Calculated properties

## m-hafnium oxide, (Ti_Hf–Sn_Hf) defect complex, charge 0, atom: Sn with 7 O at 2.02 to 2.44 Å, part of the defect
PBEsol ΔSCF on r2SCAN geometries results
remark: such values missed their lab check, which had only other elements
ΔEB(Sn 3d) relative to Sn_Hf (q = 0): -0.01 eV

## α-SnO (P4/nmm), In on Sn's site next to a vacancy of O, charge -1, atom: Sn with 3 O at 2.24 to 2.29 Å, 2.1 Å from the defect
PBEsol ΔSCF on r2SCAN geometries results
remark: such values missed their lab check, which had only other elements; less sure, as charge may have moved towards the hole
binding-energy shift of the Sn 3d photoemission peak from its position in the defect-free material: -0.65 eV

## gallium arsenide (GaAs), (v_As–Sn_Ga) defect complex, charge +2, atom: Sn with 3 As at 2.69 to 2.70 Å, part of the defect
PBEsol ΔSCF on r2SCAN geometries results
remark: such values missed their lab check, which had only other elements; one k-point can split like atoms by about 0.3 eV
ΔEB(Sn 3d) relative to Sn_Ga (q = +1): -0.32 eV